orthorhombic Mn$_6$Fe$_2$Co$_3$Ge [Amm2] by r²SCAN (remark: doubtful: it includes the strain energy of another functional's geometry) → Mn$_6$Co$_5$Ge–Mn$_6$Fe$_5$Ge mixing energy (Cmmm endmembers as reference) -2.695 meV/atom